According to LDA, 1L H-MoSTe (Te-Mo-S, Te side down) on 1L MoSe₂ in the AbA BaB configuration (stacking notation starts at the bottom, capitals mark anions, common in-plane lattice imposed on the layers) (remark: not checked against measurements) has a valence-band maximum (VBM) vs. vacuum above the slab of -6.175 eV and a conduction-band minimum (CBM) measured from the upper-surface vacuum level of -5.358 eV.
At the r2SCAN+rVV10 with HSE06 band edges level, the point defect Pᵢ in h-boron nitride [#194] (remark: a lower state may be missing; such peaks were too low in GaN) shows a PL band maximum ħω_max for radiative capture of a VBM hole in charge state -1 of 2.21 eV.
According to HSE06 band edges on the r2SCAN+rVV10 line-up, a tetragonal P4mm KNbO₃(001) slab between two Co-terminated CoAl(001) contacts held at the same potential (17 cation layers, NbO₂-terminated, CsCl-type CoAl strained to match the film, abrupt interfaces, single domain) (remark: this method missed its lab check; sensitive to the k-mesh; carriers spilled into the film in r2SCAN+rVV10, so barriers and fields reflect a pinned band edge, not the interface) has an electron injection barrier at the electrode from which the polarization points away of 0.71 eV, an electron Schottky barrier height with polarization pointing toward the interface of -0.12 eV, a φBp at the interface where P points from the electrode into the film of 2.20 eV and a hole Schottky barrier height with polarization pointing toward the interface of 3.02 eV.
According to RPBE, the point defect Auᵢ in AuAl₂ (purple gold) [#225] (remark: the same calculation in r2SCAN missed its lab check on diffusion in compounds) has a migration barrier Em of 1.13 eV and an Ea of diffusion including the defect formation energy, stoichiometric compound at 300 °C of 2.43 eV.
According to HSE06 on r2SCAN+rVV10 geometries, vacancy-compensated antipolar Pbca-ZrO₂ (12.5 cation% La, 6.25 cation% Ce, 3.12% of O sites vacant) (σ = 0, single SQS configuration, Zr₂₆La₄Ce₂O₆₂) (remark: not checked against measurements; the polar phase is strongly distorted; the antipolar phase is strongly distorted) has a top of the occupied states relative to that of the polar Pca2_1 phase, anion-aligned of -0.07 eV and a conduction band minimum relative to that of the polar Pca21 phase (aligned at the anions) of 0.03 eV.
According to optB88-vdW//rev-vdW-DF2, the dissociation of adsorbed PH₂ into adsorbed PH and H on the Co/Si-terminated CoSi(100) surface (remark: not checked against measurements) has a ΔE_rxn (species adsorbed separately) of -0.01 eV.
According to transition-state theory on optB88-vdW//r2SCAN+rVV10, the reaction HfCp(NMe2)3 → Hf(C5H5)(NMe2)2* + NMe2* (HfCp(NMe2)3 = (cyclopentadienyl)tris(dimethylamido)hafnium) at a full inhibitor layer of iodoethane (bound by EtI → C2H4* + I* + ½ H2; 2.5 per nm²) on clean Ru(0001) (at a gas pressure of 10 Pa, in a 1.57 nm² simulation cell) (remark: not checked against measurements; from a constrained structure, not a true saddle; the inhibitors move aside, over an unknown barrier; with estimated vibrations) has a base-10 logarithm of the unimolecular rate constant from the adsorbed state in s⁻¹ at 250 °C of -15.2.
At the ωB97M-V/C-PCM//B3LYP-D4 level, GeF₃-H oxidation at the Ge-H bond (oxidant: H₂O₂, solvent: water) (3 extra explicit H2O, [etchant] = 1 M, multistep oxidation pathway) (remark: this method missed its lab check; the change with temperature is unreliable; probably too high, as this functional overestimates saddles with a long O-O bond; ωB97M-V's barriers for Ge and SiGe are far above those from measured etch rates) shows a log10 of the Eyring rate constant per bond (s⁻¹) at 80 °C and 1 M etchant of -4.0.
According to ωB97M-V/C-PCM//B3LYP-D4, the aqueous-phase reaction of OH⁻ with Si(OH)₃-SiH₂OH (Si cluster model) that breaks the Si-Si bond (explicit solvation by 3 further H2O, 1 mol dm⁻³ etchant, by an associative mechanism) (remark: this method missed its lab check) has a Gibbs free energy change from the separated reactants to the product complex at 25 °C of -169.1 kJ mol⁻¹.
According to r2SCAN+rVV10, w-AlN with 33.3% Sc on the cation sublattice, ordered as complete columns parallel to c (fully relaxed Al₃₂Sc₁₆N₄₈ supercell) (remark: the same calculation in HSE06 missed its lab check) has a calculated energy gap (counting any defect levels) of 3.68 eV.
At the B2GP-PLYP-D3(BJ)//ωB97X-D3(BJ) level, the gas-phase dissociative electron attachment e⁻ + Sn(iPr)(NMe2) → Sn(NMe2)⁻ + iPr (remark: not checked against measurements) shows a thermochemical threshold Eth(0 K) of 1.48 eV.
At the r²SCAN level, the point defect Re(Ga) in zinc blende gallium(III) arsenide [#216] (remark: the spin is unsure) shows an unpaired electron count at charge +1 of 1, an unpaired electron count at charge 0 of 0.0 and a local magnetic moment on the Re atom in charge state +1, within its PAW sphere of 0.74 μ_B.
At the LAK on r2SCAN geometries level, an In atom (bonded to 6 O at 2.03 to 2.46 Å) in amorphous In-Ga-Zn oxide (In:Ga:Zn = 3:1:1) (defect-free, quenched sample 1) (remark: such values missed their lab check, which had only other elements; a learned potential made the glass; the sign means little, as η is near 1) shows a C_Q (e²qQ/h) of ¹¹⁵In of -301 MHz.
According to r2SCAN+rVV10, an O atom (in CH3O3S; bonded to S; accepting an H bond from O) of the adsorbed product of the step OH* + MeSO3H → O3SMe* + H2O on hydroxylated monoclinic HfO₂ (1̄11) facet with 2.3 terminal OH and 2.3 μ-OH groups per nm² (surface coverage 0.76 nm⁻²) (remark: the product may have lower forms) has an O-S bond distance of 1.45 angstrom, a length of the hydrogen bond accepted from oxygen, measured between H and the acceptor of 2.03 angstrom and a height h above the top non-H atom of the adsorbate-free slab of 1.2 angstrom.
At the scalar-relativistic r2SCAN level, a pair of neutral Te and W atoms in vacuum (energetically lowest electronic state obtained) shows an E_HOMO at R = 0.4 Å of -5.43 eV, an E_HOMO at R = 0.45 Å of -4.95 eV, an E_HOMO at R = 0.5 Å of -5.53 eV, an E_HOMO at R = 0.6 Å of -5.12 eV, an E_HOMO at R = 0.7 Å of -4.74 eV and an E_HOMO at R = 0.8 Å of -4.64 eV.
At the ωB97M-V/SMD//B3LYP-D4 level, the aqueous cleavage of the Si-O bond of Si(OSiH3)(OH)2-OSiH3 (a cluster model of SiO2) by water (helped by H2SO4) (3 further explicit waters, etchant at 1 mol/L, its parts already together, associative path) (remark: this method missed its lab check) shows a maximum Gibbs energy rise from the reactants or any minimum to a later transition state at 25 °C of 72.8 kJ mol⁻¹ and a log₁₀(k_TST/s⁻¹) per bond (25 °C, [preassociated etchant] = 1 M) of 0.0.
According to r²SCAN, GaN (gallium(III) nitride) [#186] (wurtzite phase, strained uniaxially along the (0001) normal, zero transverse strain) has a separation of the gallium–nitrogen neighbours most extended by the load at 13% applied tensile strain of 2.225 angstrom and a separation of the gallium–nitrogen neighbours most extended by the load at 15% applied tensile strain of 2.315 angstrom.
At the ωB97M-V//ωB97X-D3(BJ) level, the gas-phase dissociation Si(iBu)Cl3⁺ → Si(iBu)Cl2 + Cl⁺ (remark: not checked against measurements) shows a 0 K dissociation energy of 7.92 eV.
According to harmonic transition-state theory on RPBE//rev-vdW-DF2, dissociation of adsorbed CH₂C(C)CH₂ into CH₂C(C)CH* and H* on Si-terminated t-MoSi₂(112) (tetragonal) (remark: the surface itself rearranges) has a 200 °C forward rate constant, log10(k/s⁻¹) of -3.2, a 300 °C forward rate constant, log10(k/s⁻¹) of -0.6, a 400 °C forward rate constant, log10(k/s⁻¹) of 1.3 and a log₁₀(k_−1/s⁻¹), reverse step, per site with θ = 1 for each reacting adsorbate, T = 300 °C of 0.1.
At the r2SCAN with spin–orbit coupling + Boltzmann transport with a constant mean free path level, NiBa₂Si₃ [#189] (geometry optimized at the r²SCAN level) (remark: the same calculation in r2SCAN missed its lab check; the mean Hall coefficient's sign depends on the scattering that is assumed; so anisotropic that a polycrystal's value can lie far from the mean) shows an ordinary Hall coefficient for B ∥ a and ωcτ ≪ 1 at 295 K (RH < 0 for electrons) of -1.27 ×10⁻¹⁰ m³/C, an initial slope dρ_H/dB of the ordinary Hall resistivity at 295 K for B ∥ c (negative if electron-like) of -12.3 ×10⁻¹⁰ m³/C and an ordinary ⟨RH⟩ (295 K, B → 0, orientation average) of -4.94 ×10⁻¹⁰ m³/C.
According to harmonic transition-state theory on RPBE//rev-vdW-DF2, SiClF₂* dissociation to SiClF* + F* on Ni-terminated δ-Ni₂Si(100) (cell axes ordered b < a < c) has a 200 °C forward rate constant, log10(k/s⁻¹) of 0.4, a 300 °C forward rate constant, log10(k/s⁻¹) of 2.5, a 400 °C forward rate constant, log10(k/s⁻¹) of 4.0 and a log₁₀(k_−1/s⁻¹), reverse step, per site with θ = 1 for each reacting adsorbate, T = 300 °C of 9.3.
According to r2SCAN-D4//ωB97X-D3(BJ), the gas-phase dissociative ionization e⁻ + V(OiPr)2 → V(OiPr) + OiPr⁺ (rearranged) + 2 e⁻ (remark: not checked against measurements) has a thermochemical threshold Eth(0 K) of 10.39 eV.
At the LAK on r2SCAN geometries level, an In atom (bonded to 5 O; 3.77 Å from the defect) at an O vacancy holding one H (charge +1; as H on metal; the missing O was bonded to 1 In and 3 Zn; nearest metals Zn at 1.9 Å, In at 1.9 Å, Zn at 2.0 Å, Zn at 3.1 Å and Zn at 3.2 Å) in low-density non-crystalline InGaZnO₄ (mass density 4.75 g/cm³) (remark: such values missed their lab check, which had only other elements; a learned potential made the glass) shows a C_Q (e²qQ/h) of ¹¹⁵In of -90 MHz.
According to transition-state theory on ωB97M(2)//PBE0-D3(BJ) with Lindemann falloff, the gas-phase reaction SiHBr3 → SiBr2 + HBr (remark: the same calculation in ωB97M-V missed its lab check on main-group rates) has a base-10 logarithm of the reaction rate constant in s⁻¹ at 300 °C in N₂ at 100 Pa of -10.4.